Calculated properties

compound & case & functional & smallest tantalum–oxygen internuclear separation (central atom to ligand) [angstrom] & longest Ta(center)–O(ligand) distance [angstrom] & O-Ta-O bond angle (min.) [deg] & widest angle at tantalum between two Ta–O bonds [deg] \\
\hline
gaseous TaO(OH)2 & name: dihydroxooxotantalum & ωB97X-D3(BJ) & 1.721 & 1.912 & 117 & 123 \\